1. tetragonal lanthanum oxytelluride (space group I4/mmm): PBE formation enthalpy -3.04 eV/atom
2. L12 TaIr3 (space group Pm-3m): PBE formation enthalpy -0.69 eV/atom
3. tetragonal ordered In<sub>0.8</sub>Al<sub>0.2</sub>P<sub>0.2</sub>Sb<sub>0.8</sub> (space group P4mm): PET-OMAD-S (machine-learned potential) formation enthalpy 0.10 eV/atom
4. rhombohedral ordered LiTa<sub>0.5</sub>Nb<sub>0.5</sub>O<sub>3</sub> (space group R3): RPBE (remark: doubtful: it includes the strain energy of another functional's geometry) formation enthalpy -2.51 eV/atom